Computed values

compound & symmetry & case & theory & remark & result \\
\hline
ScZn$_{3}$ & P6$_{3}$/mmc, hexagonal & - & hybrid DFT (HSE06) & - & calculated band gap 0.00 eV \\
L12 PtPd3 & Pm-3m & -1% biaxial strain in the (001) plane & PET-OMat-S (machine-learned potential) & - & lowest optical phonon at the zone centre (negative if imaginary) 125.0 cm⁻¹ \\
YFI$_{2}$ & P6$_{3}$/mmc, hexagonal & - & HSE06+BSE & - & binding energy of the lowest direct exciton 0.512 eV; energy of the lowest bright exciton 3.101 eV; refractive index at 589 nm with excitons 2.300 \\
HfTiAuCu & P4mm, tetragonal & - & DFT-PBEsol & doubtful: it relaxed to a cell whose proportions differ from the given one's by over 8% & volume 16.4 Å³/atom \\
Cd$_{6}$TeS$_{4}$Se & Cm, monoclinic & - & PET-OMAD-S+D3(BJ) (machine-learned potential) & - & energy of formation -0.56 eV/atom \\
CaLa$_{2}$Mg & P4/mmm, tetragonal & - & DFT-PBEsol & without LO-TO splitting & top optical phonon 208 cm-1 \\
Hf$_{3}$GeO$_{8}$ & Pmmm, orthorhombic & - & hybrid DFT (HSE06) & - & energy of formation -3.04 eV/atom \\
LiCd$_{2}$AlSe$_{4}$ & I$\bar{4}$2m, tetragonal & - & DFT-PBEsol & - & volume 25.4 Å³/atom \\
ordered Hg$_{0.75}$Zn$_{0.25}$Te & Amm2, orthorhombic & at 1 gigapascals & MACE-MPA-0+D3(BJ) (machine-learned potential) & - & volume 32.8 Å³/atom \\
La$_{2}$CuGe & Fm$\bar{3}$m, cubic & - & DFT-PBEsol & - & bulk modulus 64 GPa \\
RbHgBiBr$_{3}$Cl$_{3}$ & P1, triclinic & - & MACE-MPA-0 (machine-learned potential) & - & shear modulus (Hill average) 3.48 GPa; Young's modulus (Hill average) 8.71 GPa; highest zone-centre vibration of the computed cell 235.4 cm⁻¹; energy of mixing from RbHgBiBr6 and RbHgBiCl6 in the P312 structure -2.599 meV/atom; Poisson's ratio (Hill average) 0.253; longitudinal speed of sound in a polycrystal 1.630 km/s \\
LaTiPt$_{2}$Ga & I$\bar{4}$m2, tetragonal & - & hybrid DFT (HSE06) & - & calculated band gap 0.00 eV \\